Simulation summary

Compound & Theory & Shortest distance across [Å] & Interface dipole [eV] \\
\hline
W$_2$C(010)/BaAgP(0001) interface & r²SCAN+rVV10 & 3.01 & 3.01 \\
TmIn$_3$(110)/Gd$_2$O$_3$(110) interface & r²SCAN+rVV10 & 2.08 & 2.03 \\
NbC(100)/triclinic HfZrO$_4$(001) [baddeleyite (001)] interface & r²SCAN+rVV10 & 2.08 & -0.42 \\
FeNi(100)/rhombohedral GeTe(11$\bar{2}$0) interface & r²SCAN+rVV10 & 2.28 & 0.18 \\
TaSi$_2$(10$\bar{1}$1)/NbO$_2$(101) interface & r²SCAN+rVV10 & 1.75 & 0.91 \\
Hf$_3$Si$_2$(100)/Ba$_2$NF(10$\bar{1}$4) interface & r²SCAN+rVV10 & 1.99 & 2.30 \\
PaAs$_2$(101)/Lu$_2$SiO$_5$(11$\bar{1}$) interface & r²SCAN+rVV10 & 2.15 & 1.13 \\
TaNi$_2$(001)/rhombohedral BaTiO$_3$(11$\bar{2}$0) interface & r²SCAN+rVV10 & 1.78 & 1.55 \\